Calculated properties

crystal & system & method & remark & lowest-formation-energy charge state with the Fermi level at the valence band edge of amorphous InGa₃Zn₂O₈ [e] & charge state of lowest formation energy at the conduction band minimum of amorphous InGa₃Zn₂O₈ [e] \\
\hline
O_i near the a-HfO₂/a-InGa₃Zn₂O₈ interface & 1.1 Å into the amorphous InGa3Zn2O8 from interface 1, bonded to 1 Hf + 1 O at charge +2, bonded to 1 Ga + 1 Hf + 1 In at charge -2 & HSE & one site in one model; shallow levels aren't counted; includes a wider rearrangement of the stack & 2 & -2 \\